Calculated properties

- tetragonal CaLaZn(110) (space group No. 107), 12.7 Å slab: SevenNet-l3i5 (machine-learned potential) surface energy 0.43 J/m2
- hexagonal ScAuSi(11-20) (space group No. 187), 8.4 Å slab: DFT (LDA) (remark: doubtful: it includes the strain energy of another functional's geometry) surface energy 1.83 J/m2
- rhombohedral MgCo<sub>4</sub>Ga<sub>3</sub>(11-20) (space group No. 166), 10.1 Å slab: DFT (r2SCAN) surface energy 1.91 J/m2
- cubic TaMo<sub>3</sub>(110) (space group No. 225), 8.9 Å slab: EAM (force field) surface energy 2.21 J/m2
- V3Mo3Si2 (space group R32), (10-10) surface, 9.7 Å film: hybrid DFT (HSE06) (remark: doubtful: it includes the strain energy of another functional's geometry) surface energy 3.11 J/m2
- BeAg2SnS4(100) (space group I-4), 11.3 Å film: DFT (PBEsol) surface energy 0.72 J/m2
- brookite TiO2 (space group Pbca), (010) surface, 13.8 Å film: Buckingham (force field) surface energy 2.18 J/m2 [experimental value: TiO2 (brookite, Pbca): mean surface energy = 1 J/m² (calorimetry)]
- Sc2S2Se (space group Immm), (100) surface, 3.7 Å film: GAM (remark: doubtful: it includes the strain energy of another functional's geometry) surface energy 0.53 J/m2